DFT results

Q: What does r²SCAN give for La2Fe4Co13 (space group R3m)?
A: The spontaneous magnetization is 1.47 T and the Fermi-level spin polarization is -63 %.